DFT results

| compound | symmetry | system | functional | result |
|---|---|---|---|---|
| HgAsSe2 | R-3m | - | DFT (PBEsol) | density of states within about 0.2 eV of the Fermi level 0.483 states/eV per atom; mean Fermi velocity 7.051 10⁵ m/s |
| InAlNSb | P3m1 | - | revTPSS | density of states within about 0.2 eV of the Fermi level 0.211 states/eV per atom |
| BaFe2P2 | I4/mmm | pressure: 2.5 GPa | DFT (PBE) | density of states within about 0.2 eV of the Fermi level 0.491 states/eV per atom |
| Ge3Sn | P3m1 | - | DFT-LDA | density of states within about 0.2 eV of the Fermi level 0.068 states/eV per atom |